DFT results

When Ag2AsHSe4 (P1) is calculated with r2SCAN shifted to the HSE06 gap, the calculated onset above band gap is 0.20 eV, the onset of direct absorption at 10 per μm is 1.92 eV, the direct absorption at 589 nm is 19 per μm and the efficiency of an ideal solar cell 0.5 μm thick by direct absorption is 26.7 %.

When Sr2BiInS5 (Cmc21) is calculated with r2SCAN+rVV10 shifted to the HSE06 gap, the calculated onset above band gap is 0.60 eV, the onset of direct absorption at 10 per μm is 3.42 eV, the direct absorption at 589 nm is 0.00 per μm and the efficiency of an ideal solar cell 0.5 μm thick by direct absorption is 5.1 %.

We ran r2SCAN+U shifted to the HSE06 gap on Na5Ni6O12 (P1) and found that its calculated onset above band gap is 0.19 eV, its onset of direct absorption at 10 per μm is 3.44 eV, its direct absorption at 589 nm is 0.93 per μm and its efficiency of an ideal solar cell 0.5 μm thick by direct absorption is 18.6 %.

We ran r2SCAN+rVV10 shifted to the HSE06 gap on SrSn5Se6 (C2/m) and found that its calculated onset above band gap is 0.30 eV, its onset of direct absorption at 10 per μm is 1.16 eV, its direct absorption at 589 nm is 60 per μm and its efficiency of an ideal solar cell 0.5 μm thick by direct absorption is 7.7 %.

When PaSbH2 (R-3m) is calculated with r2SCAN shifted to the HSE06 gap, the calculated onset above band gap is 0.02 eV, the onset of direct absorption at 10 per μm is 0.85 eV, the direct absorption at 589 nm is 60 per μm and the efficiency of an ideal solar cell 0.5 μm thick by direct absorption is 16.7 %.

We ran r2SCAN+U shifted to the HSE06 gap on CoCrPaO6 (P-1) and found that its calculated onset above band gap is 0.13 eV, its onset of direct absorption at 10 per μm is 2.98 eV, its direct absorption at 589 nm is 0.00 per μm and its efficiency of an ideal solar cell 0.5 μm thick by direct absorption is 16.6 %.

When DyHoCBr2 (P3m1) is calculated with r2SCAN+rVV10 shifted to the HSE06 gap (remark: 4f levels left out), the calculated onset above band gap is 0.09 eV, the onset of direct absorption at 10 per μm is 1.59 eV, the direct absorption at 589 nm is 18 per μm and the efficiency of an ideal solar cell 0.5 μm thick by direct absorption is 29.0 %.

When MnPdCl6 (P-31m) is calculated with r2SCAN+U+rVV10 shifted to the HSE06 gap, the calculated onset above band gap is 0.01 eV, the onset of direct absorption at 10 per μm is 2.76 eV, the direct absorption at 589 nm is 6.6 per μm and the efficiency of an ideal solar cell 0.5 μm thick by direct absorption is 18.3 %.

When CeAl2PuO6 (C2) is calculated with r2SCAN+U shifted to the HSE06 gap, the calculated onset above band gap is 0.04 eV, the onset of direct absorption at 10 per μm is 2.99 eV, the direct absorption at 589 nm is 0.00 per μm and the efficiency of an ideal solar cell 0.5 μm thick by direct absorption is 9.0 %.

When Sr2EuAsCl3 (P4/mmm) is calculated with r2SCAN+rVV10 shifted to the HSE06 gap, the calculated onset above band gap is 0.01 eV, the onset of direct absorption at 10 per μm is 2.15 eV, the direct absorption at 589 nm is 9.0 per μm and the efficiency of an ideal solar cell 0.5 μm thick by direct absorption is 25.2 %.

We ran r2SCAN shifted to the HSE06 gap on Li2CdIrF8 (Cmmm) and found that its calculated onset above band gap is 2.57 eV, its onset of direct absorption at 10 per μm is 5.37 eV, its direct absorption at 589 nm is 0.00 per μm and its efficiency of an ideal solar cell 0.5 μm thick by direct absorption is 1.3 %.

When Tl2Cu2TeO6 (C2/m) is calculated with r2SCAN shifted to the HSE06 gap, the calculated onset above band gap is 0.56 eV, the onset of direct absorption at 10 per μm is 2.82 eV, the direct absorption at 589 nm is 0.00 per μm and the efficiency of an ideal solar cell 0.5 μm thick by direct absorption is 5.4 %.

We ran r2SCAN shifted to the HSE06 gap on AcCrO4Br (C2/m) and found that its calculated onset above band gap is 0.74 eV, its onset of direct absorption at 10 per μm is 2.93 eV, its direct absorption at 589 nm is 0.00 per μm and its efficiency of an ideal solar cell 0.5 μm thick by direct absorption is 9.9 %.

We ran r2SCAN shifted to the HSE06 gap on Na5EuTaP4 (Cc) and found that its calculated onset above band gap is 0.16 eV, its onset of direct absorption at 10 per μm is 3.25 eV, its direct absorption at 589 nm is 3.9 per μm and its efficiency of an ideal solar cell 0.5 μm thick by direct absorption is 27.0 %.

We ran r2SCAN+U+rVV10 shifted to the HSE06 gap on K2MoBr6 (I4/m) and found that its calculated onset above band gap is 0.13 eV, its onset of direct absorption at 10 per μm is 1.63 eV and its efficiency of an ideal solar cell 0.5 μm thick by direct absorption is 27.4 %.

When CaB2C2 (I4/mcm) is calculated with r2SCAN shifted to the HSE06 gap, the calculated onset above band gap is 0.96 eV, the onset of direct absorption at 10 per μm is 1.99 eV, the direct absorption at 589 nm is 55 per μm and the efficiency of an ideal solar cell 0.5 μm thick by direct absorption is 10.5 %.

We ran r2SCAN shifted to the HSE06 gap on YVPt2Sn2 (Pmn21) and found that its calculated onset above band gap is 0.44 eV, its onset of direct absorption at 10 per μm is 1.42 eV, its direct absorption at 589 nm is 57 per μm and its efficiency of an ideal solar cell 0.5 μm thick by direct absorption is 18.7 %.

We ran r2SCAN shifted to the HSE06 gap + SOC on CuGaGeTe4 (I-4) and found that its calculated onset above band gap is 0.55 eV, its onset of direct absorption at 10 per μm is 1.62 eV, its direct absorption at 589 nm is 30 per μm and its efficiency of an ideal solar cell 0.5 μm thick by direct absorption is 11.9 %.

We ran r2SCAN+rVV10 shifted to the HSE06 gap on Rb8O3F2 (C2/m) and found that its calculated onset above band gap is 0.21 eV, its onset of direct absorption at 10 per μm is 2.99 eV, its direct absorption at 589 nm is 0.85 per μm and its efficiency of an ideal solar cell 0.5 μm thick by direct absorption is 18.9 %.

We ran r2SCAN+rVV10 shifted to the HSE06 gap on RbCeHgSe3 (Cmcm) and found that its calculated onset above band gap is 0.62 eV, its onset of direct absorption at 10 per μm is 4.09 eV, its direct absorption at 589 nm is 0.00 per μm and its efficiency of an ideal solar cell 0.5 μm thick by direct absorption is 2.3 %.

We ran r2SCAN shifted to the HSE06 gap on CuScS2 (C2/m) and found that its calculated onset above band gap is 0.53 eV, its onset of direct absorption at 10 per μm is 2.66 eV, its direct absorption at 589 nm is 0.15 per μm and its efficiency of an ideal solar cell 0.5 μm thick by direct absorption is 12.8 %.

When BaSeCl (Immm) is calculated with r2SCAN+rVV10 shifted to the HSE06 gap, the calculated onset above band gap is 2.27 eV, the onset of direct absorption at 10 per μm is 4.59 eV, the direct absorption at 589 nm is 0.00 per μm and the efficiency of an ideal solar cell 0.5 μm thick by direct absorption is 0.5 %.

We ran r2SCAN+U shifted to the HSE06 gap on YFeIrO6 (P-31c) and found that its calculated onset above band gap is 0.33 eV, its onset of direct absorption at 10 per μm is 1.87 eV, its direct absorption at 589 nm is 37 per μm and its efficiency of an ideal solar cell 0.5 μm thick by direct absorption is 22.4 %.

When Ag2PdAuI6 (P-1) is calculated with r2SCAN+rVV10 shifted to the HSE06 gap, the calculated onset above band gap is 0.14 eV, the onset of direct absorption at 10 per μm is 0.66 eV, the direct absorption at 589 nm is 23 per μm and the efficiency of an ideal solar cell 0.5 μm thick by direct absorption is 13.9 %.

When Y2CuInS4 (Cmcm) is calculated with r2SCAN shifted to the HSE06 gap, the calculated onset above band gap is 0.49 eV, the onset of direct absorption at 10 per μm is 3.27 eV, the direct absorption at 589 nm is 2.5 per μm and the efficiency of an ideal solar cell 0.5 μm thick by direct absorption is 15.9 %.

When CdCoSnO4 (Imma) is calculated with r2SCAN+U shifted to the HSE06 gap, the calculated onset above band gap is 1.23 eV, the onset of direct absorption at 10 per μm is 3.80 eV, the direct absorption at 589 nm is 0.051 per μm and the efficiency of an ideal solar cell 0.5 μm thick by direct absorption is 5.7 %.

We ran r2SCAN shifted to the HSE06 gap + SOC on LiBi2TaS6 (R3) and found that its calculated onset above band gap is 0.04 eV, its onset of direct absorption at 10 per μm is 1.88 eV, its direct absorption at 589 nm is 26 per μm and its efficiency of an ideal solar cell 0.5 μm thick by direct absorption is 29.1 %.

When C15H15F2N3O4S (P-1) is calculated with r2SCAN+rVV10 shifted to the HSE06 gap, the calculated onset above band gap is 0.03 eV, the onset of direct absorption at 10 per μm is 2.95 eV, the direct absorption at 589 nm is 0.00 per μm and the efficiency of an ideal solar cell 0.5 μm thick by direct absorption is 4.7 %.

We ran r2SCAN+rVV10 shifted to the HSE06 gap on AcGaSe3 (C2/m) and found that its calculated onset above band gap is 0.41 eV, its onset of direct absorption at 10 per μm is 3.31 eV, its direct absorption at 589 nm is 0.00 per μm and its efficiency of an ideal solar cell 0.5 μm thick by direct absorption is 9.4 %.

When C4H12Cl4Se2Te (P21/c) is calculated with r2SCAN+rVV10 shifted to the HSE06 gap, the calculated onset above band gap is 0.05 eV, the onset of direct absorption at 10 per μm is 2.43 eV, the direct absorption at 589 nm is 0.00 per μm and the efficiency of an ideal solar cell 0.5 μm thick by direct absorption is 13.9 %.

We ran r2SCAN shifted to the HSE06 gap on V3S5 (P1) and found that its calculated onset above band gap is 0.01 eV, its onset of direct absorption at 10 per μm is 0.79 eV, its direct absorption at 589 nm is 29 per μm and its efficiency of an ideal solar cell 0.5 μm thick by direct absorption is 24.4 %.

We ran r2SCAN shifted to the HSE06 gap + SOC on Cs2PbCd2Te4 (C2/m) and found that its calculated onset above band gap is 0.24 eV, its onset of direct absorption at 10 per μm is 2.51 eV, its direct absorption at 589 nm is 2.9 per μm and its efficiency of an ideal solar cell 0.5 μm thick by direct absorption is 21.4 %.